Simulation summary

Formula	Symmetry	System	Theory	Remark	Result
zinc indium gallium germanide Zn₂In₂GaGe	#2	P-1 order with 33% unlike pairs	PET-OMAD-S (machine-learned potential)	doubtful	relative energy E_rel (reference: P1 ordering) 3.098 meV per atom
VMo₃S₂Se₆	#6	+1.2% biaxial strain in the (001) plane	rev-vdW-DF2	-	N(E) within ~0.4 eV of EF 0.333 states/eV per atom; elastic strain energy 3.537 meV per atom; mean in-plane stress σ∥ (positive = tensile) 2.409 GPa
VLaGeN	#129	on the lattice of LaNiGeN	r2SCAN	-	N(E) within ~0.2 eV of EF 0.519 states/eV per atom
InSeBr (indium selenobromide)	#186	-	LDA (VWN)	-	calculated bandgap 1.4 eV
barium magnesium silver silicide BaMg₂AgSi	#107	+1% biaxial strain in the (001) plane	PBEsol	doubtful: the average over energy may be far from the value at the Fermi level itself, and can even change the other way	N(E) within ~0.2 eV of EF 0.441 states/eV per atom
CoN	F-43m	-	r2SCAN	-	R(589 nm) 67.55 %; 589 nm extinction coefficient 4.252; RI at 193 nm 1.253
scandium platinum arsenide ScPt₅As	#123	-	SCAN+rVV10	-	N(E) within ~0.2 eV of EF 0.193 states/eV per atom
Ge2W2S3Se5	P3m1	-	rev-vdW-DF2	-	average volume per atom 21 Å³ per atom